First-principles data

Mo5Ge3 in P63/mcm by PBE+D3 => spin moment of molybdenum 0.00 Bohr magnetons